Simulation summary

Task: estimate the the relaxation of a second structure type (r2SCAN+rVV10) result for hexagonal GaP.
Answer: change in DFT band gap on transformation to the rock-salt structure -1.73 eV and volume difference of the rock-salt polymorph relative to the original structure -17.3 %